Q: What does DFT-HSE06 give for CeZnSiH [P3m1, no. 156]?
A: The computed band gap is 0.14 eV.

Q: What does DFT-r2SCAN give for Mn2Co2Ir2AlSi [P-4m2, no. 115]?
A: The sizes of spin moments (with spin-orbit coupling, Co) is 1.33 μB and the net spin moment (with spin-orbit coupling) is 9.08 μB per formula unit.

Task: estimate the DFT-r2SCAN result for Sc3Pd4Zn4 [Immm, no. 71].
Answer: states at the Fermi level 0.51 per eV per atom

Q: What does DFT-r2SCAN give for CaScTiIr2 [I-4m2, no. 119]?
A: The wavelength (dip in reflectance) is 420 nm and the reflectance (dip in reflectance) is 43 %.

Q: What does r²SCAN+U shifted to the HSE06 gap give for CdCoF6 [R-3, no. 148]?
A: The refractive index at 589 nm (across c) is 1.80 and the refractive index at 589 nm (along c) is 1.82.

Task: estimate the r²SCAN+rVV10 result for K2AuAsS4 [P21/m, no. 11].
Answer: shear modulus 9.7 GPa, Young's modulus 25.3 GPa, Poisson ratio 0.30, density 3.79 g/cm³, hydrostatic bulk modulus 20.4 GPa and universal anisotropy index 2.7

Task: estimate the r²SCAN+U result for Tl2NpI2Cl4 [I4/mmm].
Answer: energy above hull 78 meV/atom and density 5.47 g/cm³

Task: estimate the DFT-r2SCAN result for BaNb2As2 [I4/mmm, no. 139].
Answer: resistivity times mean free path along worst axis 47.0 ×10⁻¹⁶ Ω m²